crystal & space group & system & functional & remark & result \\
\hline
MnNi3 & P4/mmm & +0.8% uniaxial strain along [001] & PET-OMat-S (machine-learned potential) & - & E_strain 0.350 meV per atom; uniaxial stress (+ tensile, − compressive) 1.303 GPa \\
ScInN2 & R-3m & -2.4% biaxial strain in the (0001) plane & PBEsol & - & E_strain 20.42 meV per atom; average in-plane normal stress (+ tensile, − compressive) -11.69 GPa \\
monoclinic GaAlO3 & - & +1.8% shear strain between [010] and [001] & PBEsol & - & E_strain 0.582 meV per atom; shearing stress 1.032 GPa \\
WTe2 & - & isolated sheet, +1% biaxial strain in its plane & optB86b-vdW & - & E_strain 2.350 meV per atom; mean in-plane stress (σ_xx + σ_yy)/2 (negative in compression) 1.061 N/m \\
BiSbSe3 & - & sheet, +2.4% biaxial strain in its plane & PBE & - & E_strain 8.430 meV per atom; mean in-plane stress (σ_xx + σ_yy)/2 (negative in compression) 1.852 N/m \\
FePt2Ni9 & Cmmm & +1.5% biaxial strain in the (001) plane & EAM (force field) & - & E_strain 2.688 meV per atom; average in-plane normal stress (+ tensile, − compressive) 2.436 GPa \\
LaYAl2O6 & R32 & -2% biaxial strain in the (10-10) plane & MACE-MPA-0 (machine-learned potential) & doubtful: the cells may differ in a second way, such as a distortion that only some of them made, so their differences needn't come from the stated change & E_strain 11.02 meV per atom \\
Na4Ag4SeSTe2 & I4mm & +1.2% biaxial strain in the (001) plane & PET-OMat-S+D3(BJ) (machine-learned potential) & - & E_strain 1.257 meV per atom; average in-plane normal stress (+ tensile, − compressive) 0.693 GPa \\
monoclinic HfO2 & P21/c & +2.4% biaxial strain in the (001) plane & PET-MAD-S 1.6 (machine-learned potential) & - & E_strain 16.91 meV per atom; average in-plane normal stress (+ tensile, − compressive) 9.557 GPa \\
Ga4Al2P5As & Cm & +2% biaxial strain in the (001) plane, other dimensions held & PET-MAD-S 1.6 (machine-learned potential) & - & E_strain 9.012 meV per atom; average in-plane normal stress (+ tensile, − compressive) 3.360 GPa \\
Ga5AlP6 & Cm & +1.5% shear strain between [001] and [010] & GFN1-xTB (tight binding) & - & E_strain 0.641 meV per atom; shearing stress 0.625 GPa \\
SnGeSi2O8 & P1 & +1.6% uniaxial strain along [001] & PET-OMat-S (machine-learned potential) & - & E_strain 1.298 meV per atom; uniaxial stress (+ tensile, − compressive) 1.520 GPa \\
Ru7Co & Amm2 & +0.5% uniaxial strain along [001] & PET-OMat-S (machine-learned potential) & - & E_strain 0.475 meV per atom; uniaxial stress (+ tensile, − compressive) 2.165 GPa \\
InGaSe2 & - & isolated sheet, +2% uniaxial strain along a shortest lattice vector & revPBE & - & E_strain 2.104 meV per atom; σ_2D (uniaxial, tensile positive) 0.969 N/m \\
CuPt-ordered Ga2PAs & R3m & +1.5% biaxial strain in the (11-20) plane & GFN1-xTB (tight binding) & - & E_strain 4.012 meV per atom; average in-plane normal stress (+ tensile, − compressive) 1.833 GPa \\
Hf3Ta2WN6 & P-6 & +2.4% uniaxial strain along [1-100] & MACE-MPA-0 (machine-learned potential) & - & E_strain 3.452 meV per atom; uniaxial stress (+ tensile, − compressive) 3.934 GPa \\
WMo3SeTe7 & Pm & +2.4% biaxial strain in the (001) plane & rev-vdW-DF2 & doubtful & E_strain 12.24 meV per atom \\
CsCl-type RuSi & Pm-3m & +1% biaxial strain in the (001) plane & RPBE & - & E_strain 3.985 meV per atom; average in-plane normal stress (+ tensile, − compressive) 5.035 GPa \\
Rb2MnTe2 & Ibam & -1.5% biaxial strain in the (001) plane & PET-OMat-S (machine-learned potential) & - & E_strain 1.917 meV per atom; average in-plane normal stress (+ tensile, − compressive) -0.522 GPa \\
Al2NP & P3m1 & -2.4% biaxial strain in the (0001) plane & PET-OMat-S (machine-learned potential) & - & E_strain 10.77 meV per atom; average in-plane normal stress (+ tensile, − compressive) -5.027 GPa \\
CoAg3 & Pmm2 & +1.5% uniaxial strain along [100] & EAM (force field) & - & E_strain 1.312 meV per atom; uniaxial stress (+ tensile, − compressive) 1.724 GPa \\
SnSi6Ge7 & C2 & -0.5% biaxial strain in the (100) plane & PBE & doubtful: it includes the strain energy of another functional's geometry & E_strain 3.067 meV per atom \\
W3Mo2 & C2/m & -1% biaxial strain in the (010) plane & PET-OMAD-S (machine-learned potential) & - & E_strain 4.131 meV per atom; average in-plane normal stress (+ tensile, − compressive) -4.391 GPa \\
spinel MgGa2O4 & Fd-3m & +4.5% biaxial strain in the (001) plane & LDA & - & E_strain 24.03 meV per atom; average in-plane normal stress (+ tensile, − compressive) 8.207 GPa \\
Nb2AsP & Cm & -4.5% uniaxial strain along [100] & PET-MAD-S 1.6 (machine-learned potential) & - & E_strain 20.31 meV per atom; uniaxial stress (+ tensile, − compressive) -9.157 GPa \\
GeSn5N8 & Pm & +4.5% shear strain between [001] and [010] & PBE & - & E_strain 3.101 meV per atom; shearing stress 1.353 GPa \\
rock-salt BaTe & Fm-3m & -4.5% uniaxial strain along [111] & PBEsol & - & E_strain 7.557 meV per atom; uniaxial stress (+ tensile, − compressive) -1.194 GPa \\
SnGeSe2 & R-3m & -1.2% biaxial strain in the (0001) plane & PBE & - & E_strain 2.045 meV per atom; average in-plane normal stress (+ tensile, − compressive) -1.065 GPa \\
BiTe & R-3m & +2.25% biaxial strain in the (0001) plane & PBEsol & doubtful & E_strain 5.703 meV per atom \\
corundum-type Ga2O3 & - & +4.5% shear strain between [0001] and [1-100] & PBEsol & - & E_strain 4.921 meV per atom; shearing stress 3.555 GPa \\
WMo2Pt6 & C2/m & -2.4% uniaxial strain along [001], other dimensions held & PET-OMat-S (machine-learned potential) & - & E_strain 14.59 meV per atom; uniaxial stress (+ tensile, − compressive) -13.15 GPa \\
21R-SiC & R3m & -2% uniaxial strain along [1-100] & MACE-MPA-0 (machine-learned potential) & - & E_strain 5.358 meV per atom; uniaxial stress (+ tensile, − compressive) -8.117 GPa \\